GGA-PBEsol predicts that rhombohedral AlInS₃ [R3c] has a mean electronic relative permittivity of 8.353 and a long-wavelength refractive index (mean over directions) of 2.890. GGA-PBE gives LaLuAl2O6 [I-42m] a mean electronic relative permittivity of 4.498, a long-wavelength refractive index (mean over directions) of 2.121 and a birefringence (extraordinary less ordinary index) of 0.073. GGA-PBE predicts that high-temperature tetragonal niobium oxyphosphate has a mean electronic relative permittivity of 3.983. GGA-PBEsol predicts that cubic Ca₄SeTe₃ [Pm-3m] has a mean electronic relative permittivity of 6.646, a long-wavelength refractive index (mean over directions) of 2.578 and a birefringence (extraordinary less ordinary index) of 0.000. r²SCAN predicts that orthorhombic GaN₃Sc₂ [Cmc2₁] has a mean electronic relative permittivity of 6.488 and a long-wavelength refractive index (mean over directions) of 2.547. GGA-PBEsol gives rhombohedral zinc metasilicate [R3c] a mean electronic relative permittivity of 4.024, a long-wavelength refractive index (mean over directions) of 2.006 and a birefringence (extraordinary less ordinary index) of -0.024. Experiment gives ZnSiO3 (amorphous) a refractive index of 1.65 (at 589 nm). GGA-PBE predicts that rhombohedral Ge₃N₈Zr₃ [R-3m] has a mean electronic relative permittivity of 9.275. GGA-PBE gives rhombohedral AlF₆Ga [R-3] a mean electronic relative permittivity of 2.101, a long-wavelength refractive index (mean over directions) of 1.450 and a birefringence (extraordinary less ordinary index) of 0.003. GGA-PBEsol gives SrCa2Ga3Ge3H3 [R3] (remark: doubtful) a mean electronic relative permittivity of 16.79 and a long-wavelength refractive index (mean over directions) of 4.097. GGA-PBEsol predicts that tetragonal Al₂GaP₃ [I-4m2] has a mean electronic relative permittivity of 9.036 and a long-wavelength refractive index (mean over directions) of 3.006. GGA-PBE gives Hf2ZrTiO8 [P-42m] a mean electronic relative permittivity of 5.577. GGA-PBEsol predicts that monoclinic AlN₃Sc₂ [C2/m] (remark: doubtful) has a mean electronic relative permittivity of 9.513. GGA-PBE predicts that monoclinic HfS₈Ti₂Zr [P2] (remark: doubtful) has a mean electronic relative permittivity of 15.61. GGA-PBEsol predicts that triclinic Ge₂O₈SiSn [P-1] has a mean electronic relative permittivity of 4.242 and a long-wavelength refractive index (mean over directions) of 2.060. GGA-PBEsol predicts that rhombohedral Ge₃N₈Si₃ [R-3m] has a mean electronic relative permittivity of 5.991. GGA-PBEsol gives cubic H₄K₃Rb [Pm-3m] a mean electronic relative permittivity of 2.878, a long-wavelength refractive index (mean over directions) of 1.696 and a birefringence (extraordinary less ordinary index) of 0.000. r²SCAN predicts that K2BrCl [P4/mmm] has a mean electronic relative permittivity of 2.344, a long-wavelength refractive index (mean over directions) of 1.531 and a birefringence (extraordinary less ordinary index) of -0.003. GGA-PBEsol predicts that monoclinic HfN₄Si₂ [Pm] has a mean electronic relative permittivity of 5.426. GGA-PBEsol gives trigonal BiBr₉Cs₃Sb [P3m1] a mean electronic relative permittivity of 4.374, a long-wavelength refractive index (mean over directions) of 2.091 and a birefringence (extraordinary less ordinary index) of -0.005. GGA-PBEsol predicts that cubic Cl₆CsPtRb [F-43m] has a mean electronic relative permittivity of 3.022, a long-wavelength refractive index (mean over directions) of 1.738 and a birefringence (extraordinary less ordinary index) of 0.000. GGA-PBEsol gives hexagonal H₃InO₃ [P6₃/m] a mean electronic relative permittivity of 3.255, a long-wavelength refractive index (mean over directions) of 1.804 and a birefringence (extraordinary less ordinary index) of 0.188. When H3InO3 (dzhalindite, Im-3) is measured, the refractive index is 1.716 (at 589 nm). GGA-PBEsol gives cubic Ba₄O₃S [Pm-3m] a mean electronic relative permittivity of 4.656, a long-wavelength refractive index (mean over directions) of 2.158 and a birefringence (extraordinary less ordinary index) of 0.000. r²SCAN predicts that tetragonal zinc aluminum selenide [I-4] has a mean electronic relative permittivity of 5.639, a long-wavelength refractive index (mean over directions) of 2.375 and a birefringence (extraordinary less ordinary index) of 0.004. GGA-PBE gives cubic Al₃BP₄ [P-43m] a mean electronic relative permittivity of 9.274, a long-wavelength refractive index (mean over directions) of 3.045 and a birefringence (extraordinary less ordinary index) of 0.000.